Simulation summary

1. alpha-quartz SiO2 (space group P3221), +1.2% biaxial strain in the (0001) plane: r2SCAN electron effective mass 0.50 electron masses; vs measured: SiO2 (amorphous): electron mass = 0.5 m_e (film, tunnelling effective mass, thermally grown thin oxide, Fowler-Nordheim tunnelling)
2. AlTh (space group Cmcm), +3.6% uniaxial strain along [100], other dimensions held: r2SCAN lowest optical phonon at the zone centre (negative if imaginary) 79.59 cm⁻¹
3. delta-HfN: PBE (remark: without LO-TO splitting) highest zone-center phonon 478 cm⁻¹
4. B2 TiZn (space group Pm-3m): PET-MAD-S 1.6 (machine-learned potential) (remark: without LO-TO splitting) highest zone-center phonon 227 cm⁻¹
5. MgZn2O3 (space group Cc), -1.5% uniaxial strain along [001]: PBEsol volume 11.8 Å³ per atom
6. In3GaAl2N6 (space group Cm), +2.4% biaxial strain in the (001) plane, other dimensions held: HSE06@PBE theoretical band gap 1.78 eV
7. SnHfSe₄ (space group Cmmm): PBEsol density 6.460 g/cm³, mean distance to the nearest neighbour 2.635 Å, lattice constant a 8.878 Å, lattice constant b 9.049 Å, lattice constant c 3.923 Å, mean distance from the Se site to its 3 nearest neighbours 2.664 Å
8. TaVC₂ (space group P4/mmm): PBEsol volume 10.0 Å³ per atom
9. WMoTe4 (space group P-6m2), -2.4% biaxial strain in the (0001) plane: HSE06@PBE theoretical smallest direct gap 1.552 eV
10. InSc₄YN₆ (space group C2/m): SevenNet-0 (machine-learned potential) shear modulus (Hill average) 94.07 GPa, Young's modulus (Hill average) 242.1 GPa, Poisson's ratio (Hill average) 0.287, longitudinal speed of sound in a polycrystal 7.731 km/s, transverse speed of sound in a polycrystal 4.227 km/s, elastic Debye temperature 608.1 K
11. TaGaO₄ (space group Cmc2₁): LDA (remark: doubtful) hole mass (harmonic mean over directions) 1.408 m_e
12. BiCs₃ (space group Fm3̄m): r2SCAN volume 51.5 Å³ per atom
13. CuNiCo (space group Imm2), +3% biaxial strain in the (100) plane: SevenNet-l3i5 (machine-learned potential) energy relative to the unstrained cell 25.15 meV/atom, mean in-plane stress, positive in tension 11.74 GPa
14. Sn₂Si₄C₅Ge (space group P3m1), +2% biaxial strain in the (0001) plane, other dimensions held: rev-vdW-DF2 mean distance to the nearest neighbour 2.006 Å, shortest distance from Sn to its first shell of neighbours 2.084 Å, longest distance from Sn to its first shell of neighbours 2.286 Å
15. RuMnAs (space group P6̄2m), +1.5% biaxial strain in the (0001) plane: SevenNet-l3i5 (machine-learned potential) energy relative to the unstrained cell 3.857 meV/atom, mean in-plane stress, positive in tension 2.770 GPa
16. anatase-type ZrO₂ (space group I4₁/amd): PBE energy relative to the fluorite structure -64.65 meV/atom